DFT results

[WC] K5AuI3Br [Cm, no. 8] (remark: doubtful: it includes the strain energy of another functional's geometry): formation energy referenced to the C2/m phases of K5AuI4 and K5AuBr4 = 2.816 meV/atom